FeWSi₂ (No. 38) by RPBE -> magnetic moment 0.25 μB/atom